DFT results

Task: estimate the DFT (r2SCAN) result for Mg impurity at the Sigma 11 (113) symmetric tilt boundary about [1-10] in fcc Ir (substituting on the most open Ir site, one solute atom per 0.86 nm²) (remark: this method missed its lab check).
Answer: energy change on moving the solute from a substitutional site in bulk Ir to the segregation site -0.21 eV